Q: What does r2SCAN+rVV10 give for the reaction SiH3* → SiH2* + H* (decomposition of an adsorbed fragment; the group's H moves to a surface As atom that is three or more bonds from its site, and its Si atom bonds to a surface Ga atom that is two bonds from its site) at a threefold atom at the trench's edge and the dimer atom that it bears (Ga-SiH3 and As-H) on otherwise clean GaAs(001)-β2(2×4) surface (periodic surface cell, 2.55 nm²) (remark: not checked against measurements)?
A: The reaction energy is 0.90 eV.

Task: estimate the HSE06 result for interstitially incorporated H close to where the SiO2 film meets the 4H-SiC(1-100) substrate (1.8 Å inside a-SiO2 from interface 2, coordinated by 1 O (q = +1) or 1 C (q = -1)) (remark: one site in one model; the H stays a proton, with its electrons on the stack's own atoms; this method missed its lab check; includes rebonding).
Answer: mass-weighted displacement ΔQ between the charge states (+1/0) 7.5 amu^½ Å

Task: estimate the r2SCAN+rVV10 result for gold in an interstitial position (Au_i) in ordered AlSb0.75As0.25 (No. 215) (ordered alloy) (remark: a lower state may be missing).
Answer: unpaired electrons (charge +1) 0.0, unpaired electrons (charge 0) 1 and unpaired electrons (charge -1) 0.0

Q: What does r2SCAN+rVV10 give for SiH2Cl2 adsorbed on bare Ge(111), with adatoms and rest atoms (2×2) (coverage 0.60 per nm², intact) (remark: at best metastable, as a reacted form is lower in r2SCAN+rVV10)?
A: The net Bader charge on the adsorbate is -0.05 e and the vacuum level shift on adsorption is -0.09 eV.

Task: estimate the r2SCAN-D4/SMD//B3LYP-D4 result for Si-N bond breaking by HF2⁻(aq) in SiCN modeled as a SiF3-NHSi(CH3)3 cluster (3 additional explicit water molecules, 1 M etchant, associative mechanism) (remark: this method missed its lab check).
Answer: Gibbs energy of the reactant complex relative to the separated reactants (25 °C) 25.7 kJ/mol, Gibbs energy of the first intermediate relative to the separated reactants (adduct, 25 °C) -15.9 kJ/mol, Gibbs energy of the second transition state relative to the separated reactants (2 H transfers, 25 °C) -6.3 kJ/mol, Gibbs energy of the second intermediate relative to the separated reactants (adduct, 25 °C) -20.6 kJ/mol, Gibbs energy of the third transition state relative to the separated reactants (Si-O forms, 25 °C) -17.2 kJ/mol and Gibbs energy of the third intermediate relative to the separated reactants (adduct, 25 °C) -52.3 kJ/mol

Q: What does LAK on r2SCAN geometries give for an O atom (bonded to 2 In and 1 Ga at 1.84 to 2.13 Å) in amorphous mixed oxide of indium, gallium and zinc in the atomic proportions 3:2:1 (sample 3, generated by quenching, no defect introduced) (remark: such values missed their lab check; a learned potential made the glass)?
A: The quadrupole coupling C_Q of ¹⁷O is 4.84 MHz.

Task: estimate the HSE06 on r2SCAN+rVV10 geometries result for Be-doped polar orthorhombic HfO2 (Pca2₁) with Be on 3.12% of cation sites and charge-compensating vacancies on 1.56% of O sites (Hf31BeO63 SQS supercell, one configuration, matched to the polar phase's (001) plane at +2% biaxial strain, own lowest-energy orientation) (remark: not checked against measurements).
Answer: highest filled level relative to the polar Pca21 film's (aligned at the anions) -0.16 eV and lowest empty level relative to the polar Pca21 film's (aligned at the anions) 0.01 eV

Q: What does HSE06 give for a nickel-for-hafnium substitution (Ni_Hf) in HfSiO4 (No. 141) (charge -1, spin 3/2, about Cs symmetry, nucleus: Hf with 8 O at 2.10 to 2.29 Å, 3.5 Å from the atom with the most spin, mean of 2 alike)?
A: The net spin on the atom (in its Voronoi cell) is 0.001 electrons and the net d spin on the atom (in its PAW sphere) is 0.002 electrons.

Task: estimate the LAK on r2SCAN geometries result for an O atom (bonded to 2 In and 2 Zn; 3.41 Å from the defect) at an O vacancy (charge 0; the missing O was bonded to 2 Ga and 1 Zn; nearest metals Zn at 1.6 Å, Ga at 1.7 Å, Ga at 2.3 Å, Ga at 2.8 Å and Zn at 3.7 Å) in amorphous mixed oxide of indium, gallium and zinc in the atomic proportions 1:2:1 (remark: such values missed their lab check; a learned potential made the glass).
Answer: quadrupole coupling C_Q of ¹⁷O 2.68 MHz

Task: estimate the PBE0-D4//rev-vdW-DF2 result for the sublimation Fe2(C4H14NSi2)4(s) → Fe2(C4H14NSi2)4(g) (C4H14NSi2 has SMILES C[SiH](C)[N-][SiH](C)C) (molecular crystal, space group P-1, 1 formula unit per primitive cell) (remark: the same calculation in rev-vdW-DF2 missed its lab check on differences between like compounds; the crystal's bond lengths may be wrong, to judge by measurements).
Answer: sublimation enthalpy at 298 K 145.1 kJ/mol

Task: estimate the ωB97M-V//ωB97X-D3(BJ) result for gaseous Co(CF3)(CO)4 (name: tetracarbonyl(trifluoromethyl)cobalt).
Answer: Co 3d share of the orbital emptied by vertical ionization 70 %, C 2p share of the orbital emptied by vertical ionization 13 %, O 2p share of the orbital emptied by vertical ionization 10 %, C 2s share of the orbital emptied by vertical ionization 5 % and root-mean-square radius of the orbital emptied by vertical ionization 1.3 Å

Q: What does LAK on r2SCAN geometries give for ZnSe (F-43m) with As on 1.56% of the Se sites (3.4×10²⁰ cm⁻³) (periodic array of neutral dopants, at the undoped r2SCAN lattice, no spin-orbit coupling) (remark: not checked against measurements; its carriers are neither clearly free nor bound)?
A: The magnetic moment per dopant is 0.57 μB, the magnetic moment on As is 0.09 μB and the magnetic moment on As's neighbors is 0.04 μB.